Calculated properties

With r2SCAN, we obtain for O7Ti2Y2 (No. 4) a VB1–VB2 splitting of 0.01 eV. Calculations on AsSe5Y6 (No. 12) with r2SCAN yield a reflectance trough wavelength of 450 nm and a reflectance R(λ_dip) of 8 %. With r2SCAN, we obtain for Sc3Ag4Zn4 (Immm) an average Sc Bader charge of 1.53 e, an average Ag Bader charge of -0.74 e and an average Zn Bader charge of -0.41 e. Calculations on LiCaNp2O8 (C2/m) with r2SCAN yield a closest Np–O contact distance of 1.87 angstrom, a closest Li–O contact distance of 2.23 angstrom and a closest Ca–O contact distance of 2.29 angstrom. Calculations on FeNb3Ta4 (No. 123) with r2SCAN yield a worst-axis ρ_0λ of 13.5 ×10⁻¹⁶ Ω m² and a spin polarisation of the current of -12 %. Calculations on AcBrMgSn (No. 166) with r2SCAN+rVV10 shifted to the HSE06 gap yield a calculated absorption threshold measured from the band-gap energy of 0.39 eV, a direct optical absorption onset E_onset at 10 μm⁻¹ of 1.79 eV, an α_dir(589 nm) of 23 per μm and an ideal solar cell efficiency for a 0.5 μm thick absorber with direct absorption only of 21.4 %. With r2SCAN, we obtain for MgRh3Sb3Ta2 (No. 9) a V_zz at the Mg nucleus of -0.30 ×10²¹ V/m², a magnesium electric field gradient (EFG) asymmetry parameter of 0.66, a Mg quadrupolar coupling constant C_Q (absolute value) of 1.46 MHz and a highest Mg NQR frequency of 0.409 MHz. With r2SCAN, we obtain for WRu4Al3 (I4/mmm) a worst-axis ρ_0λ of 22.0 ×10⁻¹⁶ Ω m². With r2SCAN, we obtain for Zr2MoRh (Fm-3m) a DOS at the Fermi level of 0.74 per eV per atom. With r2SCAN+rVV10, we obtain for CeRb2Se6U2 (No. 12) a m*_DOS (electrons) of 2.6 m₀, a CB effective density of states at 300 K of 1e+20 cm⁻³, an E(next same-spin CB) − E(lowest CB) of 0.63 eV, an energy of the opposite-spin conduction band minimum above the CBM of 1.08 eV, a hole mass of 5.4 m₀ and a hole DOS effective mass of 6.1 m₀. With r2SCAN, we obtain for Ag3Au4Mn (No. 139) a closest Ag–Au contact distance of 2.85 angstrom, a closest Mn–Au contact distance of 2.85 angstrom and a minimum Ag–Ag interatomic distance of 2.91 angstrom. Calculations on Au3PdSc4 (No. 47) with r2SCAN yield a worst-axis ρ_0λ of 11.7 ×10⁻¹⁶ Ω m².